Calculated properties

Within DFT-PBE, BaGa$_2$Se$_4$ (#66) is found to have a computed least direct gap of 1.95 eV. Within DFT-HSE06, Rb$_2$ZnSiTe$_4$ (#121) is found to have a computed least direct gap of 2.07 eV. Within r2SCAN+U, LuCrF$_5$ (#83) is found to have a computed least direct gap of 3.81 eV. Tl$_4$BaSnTe$_4$ (#166) was studied in DFT-HSE06, where its computed least direct gap equals 1.07 eV. Na$_2$ZnS$_2$ (#72) was studied in DFT-HSE06, where its computed least direct gap equals 3.63 eV. Ca$_2$MnReO$_6$ (#146) was studied in DFT-r2SCAN, where its computed least direct gap equals 0.34 eV. In experiments on LiCdBO3 (P-6), the density is 4.5 g/cm³ (hexagonal, single crystal). hexagonal lithium cadmium borate was studied in r2SCANh, where its computed least direct gap equals 3.94 eV, its density equals 4.59 g/cm³ and its energy above competing phases equals -20 meV/atom. Within DFT-HSE06, LaYSi$_2$Te$_6$ (#146) is found to have a computed least direct gap of 1.67 eV. AgClF4 (I4/mcm) was studied in DFT-r2SCAN, where its computed least direct gap equals 1.84 eV. Within r2SCAN+U, Mn$_3$Fe$_2$O$_8$ (#12) is found to have a computed least direct gap of 0.93 eV. NaMoF$_6$ (#225) was studied in DFT-HSE06, where its computed least direct gap equals 2.26 eV. Within DFT-HSE06, InAl3As4 (Pmn21) is found to have a computed least direct gap of 2.17 eV.